With r²SCAN+rVV10, we obtain for K3Hg2PaSe6 (space group C2/m) an average net Bader charge per K atom of 0.80 e, an average net Bader charge per Hg atom of 0.43 e, an average net Bader charge per Pa atom of 2.19 e and an average net Bader charge per Se atom of -0.91 e.

With r2SCAN meta-GGA, we obtain for cobalt iron selenide (CoFe2Se4) (space group C2/m) a NN Fe–Se separation of 2.42 Å and a NN Co–Se separation of 2.50 Å.